Calculated properties

crystal; space group; case; method; remark; result
chalcopyrite CuGaSe2; I-42d; Hf substituting for Ga, 25% Hf; r2SCAN meta-GGA; -; "net spin magnetization integrated over the cell 0.952 μB; largest local magnetic moment (spin contribution) 0.430 μB"
tetragonal FeAgI4; No. 82; substitutional selenium on the iodine site (SeI), 5% Se; r2SCAN meta-GGA; not the ground state; "net spin magnetization integrated over the cell 24 μB; largest local magnetic moment (spin contribution) 3.700 μB"
tetragonal InCs2Cl5; No. 107; neutral chlorine-site vacancy (VCl) (5-fold site), 32-atom cell; DFT (PBEsol); -; "net spin magnetization integrated over the cell 0.997 μB; largest local magnetic moment (spin contribution) 0.305 μB"
tetragonal TiPbO3; -; substitutional vanadium on the titanium site, 8.33% V; r2SCAN meta-GGA; -; net spin magnetization integrated over the cell 1 μB
tetragonal CdAs2; No. 98; substitutional chromium on the cadmium site (CrCd), 1 in 16; r2SCAN meta-GGA; -; "net spin magnetization integrated over the cell 4 μB; largest local magnetic moment (spin contribution) 3.768 μB"
orthorhombic CoGeTe; No. 61; neutral cobalt-site vacancy (VCo), 24-atom cell; r2SCAN meta-GGA; doubtful: the moment doesn't fit the electron count, so bands are partly filled on this k-mesh; "net spin magnetization integrated over the cell 0.778 μB; largest local magnetic moment (spin contribution) 0.167 μB"
VInO4-I; -; substitutional carbon on the oxygen site (C_O) (site 4 of 5), 1 in 16; r2SCAN meta-GGA; -; net spin magnetization integrated over the cell 2 μB
hexagonal MnFrCl3; No. 194; substitutional bismuth on the manganese site (BiMn), 1 in 6; BEEF-vdW; -; "net spin magnetization integrated over the cell 24 μB; largest local magnetic moment (spin contribution) 4.469 μB"
Ag2CuAsO4; P1; H substituting for O (site 3 of 4), 1 in 16; r2SCAN+rVV10; -; "net spin magnetization integrated over the cell 1 μB; largest local magnetic moment (spin contribution) 0.612 μB"
orthorhombic SeO2; No. 26; substitutional aluminum on the selenium site (AlSe) (site 2 of 2), 1 in 8; r2SCAN+D3(BJ); -; "net spin magnetization integrated over the cell 1 μB; largest local magnetic moment (spin contribution) 0.492 μB"
MgAg2SnSe4; I-42m; Mn substituting for Ag, 1 in 10; r2SCAN meta-GGA; doubtful: the moment doesn't fit the electron count, so bands are partly filled on this k-mesh; "net spin magnetization integrated over the cell 4.311 μB; largest local magnetic moment (spin contribution) 4.395 μB"
Ga5P3As2; Imm2; neutral Ga vacancy (next to 3 As and 1 P), 50-atom cell; DD-r2SCANH; doubtful; net spin magnetization integrated over the cell 1 μB